{"compound": "Ta5Mo4Fe", "space_group": "P4/mmm", "system": "dilute Nb solute", "method": "r2SCAN meta-GGA", "Nb solution enthalpy [eV]": 0.05, "solution energy of Nb at the solubility limit [eV]": 0.06, "change in crystal volume on incorporating a single niobium impurity [Å3]": 0.0}
{"compound": "β-V2N", "system": "isolated Nb impurity", "method": "r2SCAN meta-GGA", "Nb solution enthalpy [eV]": -0.04, "solution energy of Nb at the solubility limit [eV]": 0.47, "change in crystal volume on incorporating a single niobium impurity [Å3]": 5.1}
{"compound": "hexagonal Ti3Si", "space_group": "P63/mmc, No. 194", "system": "isolated Nb impurity", "method": "r2SCAN meta-GGA", "Nb solution enthalpy [eV]": 0.30, "solution energy of Nb at the solubility limit [eV]": 0.32, "change in crystal volume on incorporating a single niobium impurity [Å3]": 2.0}
{"compound": "Zr3InN", "space_group": "Cmcm", "system": "dilute Nb solute", "method": "DFT-LDA", "Nb solution enthalpy [eV]": 0.42, "solution energy of Nb at the solubility limit [eV]": 0.42, "change in crystal volume on incorporating a single niobium impurity [Å3]": -3.7}